Relaxed structures from a DFT study of the As vacancy at the As core of the Lomer edge dislocation in GaAs (F-43m)

They can include metastable forms and reference structures, such as a clean host or a free molecule. Learned potentials proposed many of the starting structures, and made any amorphous part.

The defect in the dipole's cell (As279Ga280, charge -3), relaxed in r2SCAN:
559
Lattice="19.9079 -20.1493 -2.0116 19.9108 20.1493 1.9971 0 0 16.0337" pbc="T T T"
Ga 19.969 -17.994 -0.008
As 22.068 -16.556 -0.01
As 18.147 -16.449 -0.027
Ga 24.444 -12.275 -0.01
Ga 16.551 -12.156 -0.003
Ga 20.457 -12.236 -0.012
Ga 12.635 -12.017 0.004
As 26.519 -10.875 -0.009
As 18.535 -10.756 -0.007
As 22.467 -10.801 -0.011
As 10.621 -10.7 0
As 14.636 -10.697 -0.005
Ga 8.628 -6.689 -0.002
Ga 12.594 -6.688 -0.005
Ga 16.494 -6.574 -0.007
Ga 20.369 -6.478 -0.01
Ga 24.386 -6.463 -0.013
Ga 28.479 -6.363 -0.011
Ga 32.563 -6.35 -0.011
As 10.61 -5.373 -0.004
As 6.722 -5.235 -0.003
As 14.498 -5.233 -0.006
As 18.35 -5.044 -0.008
As 22.315 -5.031 -0.01
As 26.355 -4.974 -0.008
As 34.655 -4.926 0.027
As 30.512 -4.841 0.01
Ga 9.391 -1.245 -0.005
Ga 11.827 -1.244 -0.005
Ga 5.543 -0.827 -0.002
Ga 15.673 -0.825 -0.007
Ga 1.523 -0.741 0.002
Ga 19.69 -0.743 -0.006
Ga 23.736 -0.698 -0.003
Ga 33.136 -0.706 0.029
Ga 37.276 -0.673 0.002
Ga 27.847 -0.635 0.004
As 19.556 -19.389 1.996
Ga 18.327 -15.064 1.996
Ga 22.277 -15.133 1.995
As 24.363 -13.728 1.995
As 20.361 -13.648 1.996
As 16.477 -13.532 1.998
Ga 10.616 -9.355 2
Ga 14.626 -9.352 1.998
Ga 18.534 -9.364 1.997
Ga 22.466 -9.357 1.995
Ga 26.512 -9.378 1.994
Ga 30.526 -9.381 1.992
As 8.607 -8.033 2.001
As 12.622 -8.031 1.999
As 16.574 -7.943 1.998
As 20.472 -7.9 1.996
As 24.469 -7.921 1.995
As 28.513 -7.859 1.998
Ga 10.608 -4.038 1.999
Ga 6.833 -3.871 2
Ga 14.381 -3.871 1.998
Ga 18.155 -3.63 1.996
Ga 22.128 -3.597 1.993
Ga 26.237 -3.501 1.992
Ga 34.655 -3.386 2.024
Ga 30.6 -3.268 1.987
As 8.783 -2.521 1.999
As 12.433 -2.521 2
As 5.109 -2.221 2.003
As 16.102 -2.218 1.998
As 20.038 -2.151 1.998
As 24.045 -2.122 1.998
As 36.934 -2.095 1.999
As 28.201 -2.011 2.02
Ga 8.187 1.908 2.001
Ga 13.044 1.912 1.997
Ga 4.066 2.101 2.003
Ga 17.174 2.101 1.995
Ga 21.193 2.149 1.994
Ga 25.143 2.203 2.006
Ga 36.008 2.306 1.984
As 10.618 3.11 1.999
As 6.253 3.471 2.001
As 14.986 3.469 1.998
As 19.092 3.587 1.996
As 23.073 3.636 1.994
As 26.847 3.867 2.009
As 34.268 3.929 1.962
Ga 8.608 7.728 2
Ga 12.634 7.729 2
Ga 16.705 7.874 1.999
Ga 20.699 7.901 1.998
Ga 24.607 7.982 2
Ga 28.537 8.105 2.013
As 10.619 9.252 2.002
As 14.628 9.276 2.002
As 18.684 9.343 2.002
As 22.619 9.383 1.997
As 26.53 9.428 2.001
Ga 24.639 13.571 1.996
Ga 16.722 13.721 2.015
Ga 20.753 13.679 2
As 18.805 15.134 2.005
As 22.78 15.102 1.997
Ga 32.407 2.342 2.069
As 30.67 4.05 2.058
As 32.723 -1.802 2.184
Ga 28.851 2.528 2.156
Ga 19.969 -17.994 4
As 22.068 -16.556 4
As 18.147 -16.447 4.02
Ga 24.445 -12.274 3.999
Ga 16.551 -12.155 3.999
Ga 20.457 -12.235 4.003
Ga 12.634 -12.016 3.993
As 26.519 -10.873 3.998
As 18.535 -10.756 4.001
As 22.467 -10.8 4.001
As 10.62 -10.7 4
As 14.636 -10.697 4.001
Ga 8.627 -6.689 4.004
Ga 12.593 -6.688 4.002
Ga 16.494 -6.574 4.002
Ga 20.37 -6.476 4
Ga 24.39 -6.456 3.998
Ga 28.489 -6.337 3.997
Ga 32.547 -6.328 3.996
As 10.609 -5.373 4.003
As 6.721 -5.235 4.004
As 14.498 -5.233 4.003
As 18.349 -5.043 4.001
As 22.315 -5.027 4
As 26.354 -4.964 3.998
As 34.645 -4.92 3.995
As 30.511 -4.804 3.996
Ga 9.39 -1.247 4.004
Ga 11.823 -1.246 4.004
Ga 5.546 -0.827 4.006
Ga 15.662 -0.825 4.002
Ga 1.529 -0.732 4.008
Ga 19.664 -0.743 4.001
Ga 23.675 -0.701 3.999
Ga 37.283 -0.669 3.994
Ga 27.779 -0.516 3.997
As 7.749 0.526 4.005
As 13.467 0.527 4.002
As 3.682 0.698 4.007
As 17.531 0.695 4
As 21.545 0.745 4
As 25.54 0.797 3.999
Ga 32.976 0.892 3.998
As 35.552 0.997 3.995
As 29.513 1.104 3.998
Ga 10.621 4.64 4.004
Ga 6.415 4.916 4.006
Ga 14.828 4.915 4.003
Ga 18.883 5.011 4.001
Ga 22.858 5.047 4
Ga 26.705 5.249 3.998
Ga 34.384 5.252 3.996
Ga 30.59 5.434 3.997
As 8.59 6.221 4.005
As 12.652 6.221 4.004
As 16.792 6.416 4.003
As 20.815 6.476 4.001
As 24.692 6.601 3.999
As 28.581 6.742 3.998
As 32.545 6.796 3.996
Ga 14.626 10.778 4.005
Ga 18.669 10.798 4.005
Ga 22.607 10.781 4
Ga 26.523 10.784 3.999
As 16.661 12.243 4.01
As 20.666 12.249 4.003
As 24.571 12.195 3.999
As 12.621 12.295 4.008
Ga 22.96 16.522 4.001
Ga 18.957 16.582 4.007
As 21.074 18.002 4.004
As 32.724 -1.799 5.807
Ga 28.851 2.528 5.839
Ga 32.409 2.346 5.925
As 30.67 4.05 5.937
As 19.546 -19.398 6
Ga 18.325 -15.066 6.024
Ga 22.271 -15.135 6.006
As 24.359 -13.73 6.004
As 20.357 -13.648 6.015
As 16.493 -13.51 6.016
Ga 10.614 -9.357 6.001
Ga 14.623 -9.351 6.003
Ga 18.532 -9.364 6.005
Ga 22.465 -9.357 6.005
Ga 26.512 -9.377 6.001
Ga 30.526 -9.381 6
As 8.606 -8.034 6.006
As 12.62 -8.031 6.005
As 16.573 -7.943 6.006
As 20.471 -7.9 6.005
As 24.469 -7.92 6.003
As 28.513 -7.859 5.996
Ga 10.608 -4.04 6.008
Ga 6.833 -3.873 6.01
Ga 14.38 -3.872 6.008
Ga 18.154 -3.63 6.006
Ga 22.128 -3.596 6.006
Ga 26.237 -3.501 6.003
Ga 34.656 -3.385 5.964
Ga 30.599 -3.266 6.002
As 8.782 -2.523 6.009
As 12.432 -2.522 6.008
As 5.109 -2.222 6.01
As 16.101 -2.219 6.005
As 20.037 -2.151 6.003
As 24.045 -2.121 6
As 36.935 -2.095 5.989
As 28.2 -2.01 5.974
Ga 8.187 1.908 6.01
Ga 13.044 1.912 6.007
Ga 4.066 2.101 6.012
Ga 17.174 2.101 6.006
Ga 21.193 2.149 6.005
Ga 25.144 2.202 5.992
Ga 36.009 2.308 6.004
As 10.618 3.11 6.009
As 6.253 3.471 6.01
As 14.986 3.469 6.007
As 19.092 3.586 6.006
As 23.074 3.634 6.005
As 26.847 3.867 5.987
As 34.27 3.931 6.032
Ga 8.608 7.731 6.009
Ga 12.632 7.731 6.008
Ga 16.703 7.875 6.006
Ga 20.699 7.901 6.004
Ga 24.607 7.982 5.998
Ga 28.537 8.105 5.982
As 10.619 9.255 6.008
As 14.626 9.278 6.007
As 18.683 9.344 6.006
As 22.619 9.382 6.002
As 26.53 9.428 5.996
Ga 24.637 13.571 6.002
Ga 16.713 13.731 6.006
Ga 20.75 13.682 6.005
As 18.8 15.135 6.005
As 22.778 15.102 6.004
Ga 30.58 5.432 7.902
Ga 19.938 -18.002 8.006
As 22.043 -16.562 8.007
As 18.066 -16.508 8.006
Ga 24.442 -12.275 8.008
Ga 20.454 -12.236 8.017
Ga 16.551 -12.141 8.014
Ga 12.621 -12.013 7.999
As 26.517 -10.876 8.004
As 22.464 -10.801 8.011
As 10.613 -10.695 8.008
As 14.627 -10.697 8.007
As 18.537 -10.749 8.014
Ga 8.627 -6.693 8.012
Ga 12.591 -6.691 8.011
Ga 16.492 -6.575 8.012
Ga 20.369 -6.476 8.009
Ga 24.387 -6.46 8.008
Ga 28.48 -6.361 8.003
Ga 32.564 -6.349 8.001
As 10.608 -5.375 8.012
As 6.722 -5.238 8.013
As 14.495 -5.235 8.012
As 18.347 -5.045 8.01
As 22.315 -5.029 8.009
As 26.356 -4.973 8.003
As 34.655 -4.924 7.962
As 30.513 -4.839 7.981
Ga 9.391 -1.246 8.012
Ga 11.826 -1.245 8.012
Ga 5.543 -0.828 8.014
Ga 15.673 -0.825 8.01
Ga 1.523 -0.741 8.012
Ga 19.691 -0.743 8.007
Ga 23.736 -0.698 8.001
Ga 33.137 -0.704 7.962
Ga 37.276 -0.672 7.986
Ga 27.847 -0.636 7.991
As 7.746 0.525 8.013
As 13.474 0.526 8.011
As 3.674 0.694 8.014
As 17.547 0.693 8.009
As 21.582 0.743 8.008
As 25.627 0.81 8.002
As 35.396 0.841 7.966
As 29.284 1.337 7.985
Ga 10.619 4.639 8.013
Ga 6.412 4.915 8.015
Ga 14.828 4.915 8.011
Ga 18.883 5.011 8.009
Ga 22.856 5.047 8.005
Ga 26.711 5.253 7.974
Ga 34.392 5.303 7.999
As 8.588 6.22 8.013
As 12.652 6.22 8.011
As 16.792 6.417 8.01
As 20.815 6.476 8.009
As 24.692 6.6 7.998
As 28.578 6.751 7.971
As 32.529 6.803 7.995
Ga 14.626 10.778 8.009
Ga 18.669 10.798 8.007
Ga 22.607 10.781 8.005
Ga 26.523 10.782 7.997
As 16.661 12.243 8.002
As 20.666 12.248 8.006
As 24.571 12.194 8.003
As 12.621 12.295 8.006
Ga 22.961 16.519 8.009
Ga 18.958 16.581 8.005
As 21.075 18 8.005
As 31.76 1.306 8.068
As 19.542 -19.404 10.013
Ga 18.288 -15.102 10.013
Ga 22.259 -15.139 10.011
As 20.33 -13.67 10.012
As 24.35 -13.733 10.01
As 16.476 -13.52 10.015
Ga 10.608 -9.36 10.017
Ga 14.616 -9.356 10.015
Ga 18.534 -9.356 10.015
Ga 22.465 -9.356 10.012
Ga 26.509 -9.386 10.009
Ga 30.527 -9.392 10.007
As 8.604 -8.036 10.018
As 12.615 -8.034 10.016
As 16.567 -7.946 10.015
As 20.473 -7.896 10.014
As 24.47 -7.923 10.011
As 28.512 -7.872 10.005
Ga 10.611 -4.041 10.017
Ga 6.838 -3.874 10.018
Ga 14.383 -3.871 10.016
Ga 18.16 -3.629 10.013
Ga 22.138 -3.595 10.011
Ga 26.236 -3.521 10.008
Ga 34.807 -3.528 10.003
Ga 30.532 -3.382 10.005
As 8.786 -2.523 10.017
As 12.434 -2.521 10.017
As 5.114 -2.224 10.018
As 16.106 -2.219 10.014
As 20.047 -2.151 10.012
As 24.063 -2.119 10.009
As 36.972 -2.11 9.996
As 28.232 -2.033 10.009
As 32.814 -2.045 10.02
Ga 8.179 1.908 10.018
Ga 13.046 1.911 10.015
Ga 4.048 2.098 10.019
Ga 17.178 2.099 10.013
Ga 21.194 2.144 10.011
Ga 25.138 2.191 10.004
Ga 35.906 2.188 9.978
Ga 28.802 2.656 9.99
Ga 32.257 2.667 10.019
As 10.615 3.109 10.016
As 6.241 3.469 10.017
As 14.988 3.468 10.015
As 19.095 3.585 10.014
As 23.071 3.632 10.012
As 26.779 3.917 10.007
As 34.28 3.931 10.007
As 30.527 4.266 9.999
Ga 8.606 7.728 10.017
Ga 12.633 7.729 10.015
Ga 16.704 7.874 10.013
Ga 20.699 7.901 10.011
Ga 24.607 7.981 10
Ga 28.537 8.104 9.976
As 10.618 9.252 10.014
As 14.628 9.276 10.011
As 18.684 9.343 10.01
As 22.619 9.382 10.007
As 26.529 9.426 9.996
Ga 24.642 13.562 10.012
Ga 16.723 13.721 9.997
Ga 20.755 13.677 10.01
As 18.807 15.132 10.006
As 22.784 15.096 10.012
Ga 19.938 -18.002 12.02
As 22.043 -16.562 12.015
As 18.066 -16.508 12.019
Ga 24.441 -12.278 12.013
Ga 20.453 -12.238 12.008
Ga 16.55 -12.142 12.016
Ga 12.62 -12.014 12.033
As 26.516 -10.88 12.013
As 18.536 -10.751 12.014
As 22.463 -10.803 12.011
As 10.613 -10.695 12.025
As 14.627 -10.698 12.022
Ga 8.629 -6.694 12.023
Ga 12.593 -6.691 12.02
Ga 16.493 -6.574 12.018
Ga 20.371 -6.474 12.018
Ga 24.387 -6.464 12.015
Ga 28.473 -6.381 12.013
Ga 32.577 -6.38 12.012
As 10.61 -5.375 12.021
As 6.725 -5.238 12.022
As 14.497 -5.235 12.02
As 18.35 -5.044 12.017
As 22.32 -5.027 12.017
As 26.36 -4.976 12.015
As 34.69 -4.982 12.012
As 30.52 -4.869 12.012
Ga 9.392 -1.245 12.02
Ga 11.828 -1.244 12.02
Ga 5.542 -0.828 12.023
Ga 15.676 -0.825 12.018
Ga 1.524 -0.744 12.023
Ga 19.695 -0.744 12.017
Ga 23.741 -0.703 12.016
Ga 37.295 -0.703 12.011
Ga 27.841 -0.634 12.014
Ga 33.216 -0.634 12.012
As 7.745 0.524 12.022
As 13.476 0.526 12.019
As 3.671 0.693 12.024
As 17.551 0.693 12.017
As 21.587 0.743 12.017
As 25.63 0.811 12.016
As 35.416 0.824 12.01
As 29.289 1.339 12.014
As 31.772 1.336 12.014
Ga 10.617 4.638 12.02
Ga 6.405 4.913 12.022
Ga 14.828 4.914 12.019
Ga 18.881 5.011 12.017
Ga 22.851 5.046 12.017
Ga 26.686 5.282 12.015
Ga 34.375 5.288 12.013
Ga 30.528 5.552 12.014
As 8.584 6.218 12.02
As 12.651 6.219 12.019
As 16.791 6.417 12.018
As 20.811 6.478 12.017
As 24.671 6.617 12.015
As 28.521 6.818 12.014
As 32.535 6.822 12.013
Ga 14.635 10.769 12.016
Ga 18.674 10.795 12.012
Ga 22.612 10.776 12.015
Ga 26.533 10.764 12.015
As 16.667 12.239 12.004
As 20.671 12.246 12.015
As 24.581 12.182 12.015
As 12.628 12.281 12.012
Ga 22.971 16.515 12.016
Ga 18.988 16.562 12.014
As 21.086 17.996 12.015
As 19.546 -19.399 14.025
Ga 18.324 -15.067 14.002
Ga 22.271 -15.135 14.018
As 24.359 -13.731 14.018
As 20.356 -13.65 14.011
As 16.492 -13.511 14.014
Ga 10.614 -9.357 14.032
Ga 14.623 -9.352 14.026
Ga 18.532 -9.365 14.022
Ga 22.463 -9.36 14.017
Ga 26.509 -9.388 14.018
Ga 30.527 -9.392 14.018
As 8.607 -8.034 14.029
As 12.62 -8.032 14.026
As 16.573 -7.943 14.022
As 20.47 -7.901 14.02
As 24.468 -7.926 14.018
As 28.511 -7.873 14.021
Ga 10.611 -4.04 14.025
Ga 6.837 -3.873 14.025
Ga 14.383 -3.871 14.024
Ga 18.16 -3.629 14.021
Ga 22.138 -3.594 14.021
Ga 26.236 -3.521 14.021
Ga 34.807 -3.528 14.021
Ga 30.532 -3.382 14.02
As 8.786 -2.522 14.024
As 12.435 -2.521 14.025
As 5.114 -2.223 14.027
As 16.106 -2.219 14.022
As 20.047 -2.151 14.022
As 24.063 -2.119 14.023
As 36.971 -2.11 14.025
As 28.232 -2.033 14.02
As 32.814 -2.045 14.003
Ga 8.178 1.908 14.026
Ga 13.046 1.911 14.023
Ga 4.048 2.098 14.028
Ga 17.178 2.099 14.021
Ga 21.194 2.144 14.022
Ga 25.138 2.192 14.029
Ga 35.906 2.188 14.042
Ga 28.802 2.656 14.039
Ga 32.257 2.667 14.01
As 10.615 3.109 14.024
As 6.241 3.469 14.026
As 14.989 3.468 14.023
As 19.095 3.585 14.022
As 23.071 3.633 14.022
As 26.779 3.917 14.023
As 34.28 3.931 14.019
As 30.527 4.266 14.029
Ga 8.606 7.726 14.024
Ga 12.634 7.728 14.023
Ga 16.706 7.874 14.022
Ga 20.696 7.904 14.022
Ga 24.606 7.982 14.03
As 10.619 9.249 14.024
As 14.629 9.275 14.023
As 18.682 9.349 14.022
As 22.618 9.383 14.024
As 26.529 9.427 14.034
Ga 24.646 13.561 14.018
Ga 16.754 13.682 14.023
Ga 20.763 13.673 14.021
As 18.815 15.125 14.022
As 22.789 15.095 14.02
Ga 28.536 8.104 14.053
As 7.746 0.525 16.031
As 13.474 0.526 16.027
As 3.674 0.695 16.034
As 17.547 0.694 16.026
As 21.581 0.743 16.025
As 25.627 0.81 16.031
As 29.284 1.337 16.044
As 31.76 1.305 15.96
Ga 10.62 4.639 16.028
Ga 6.412 4.915 16.029
Ga 14.829 4.915 16.027
Ga 18.883 5.012 16.026
Ga 22.855 5.048 16.028
Ga 34.391 5.302 16.028
As 8.588 6.219 16.029
As 12.652 6.22 16.028
As 16.792 6.418 16.027
As 20.814 6.479 16.025
As 24.692 6.6 16.033
As 32.529 6.802 16.031
Ga 14.635 10.768 16.03
Ga 18.673 10.795 16.033
Ga 22.608 10.78 16.028
Ga 26.524 10.782 16.033
As 16.666 12.239 16.041
As 20.667 12.249 16.029
As 24.572 12.194 16.027
As 12.627 12.281 16.035
Ga 22.971 16.515 16.024
Ga 18.987 16.562 16.03
As 21.086 17.996 16.026
As 35.396 0.841 16.055
Ga 26.711 5.254 16.055
Ga 30.579 5.432 16.126
As 28.578 6.752 16.058
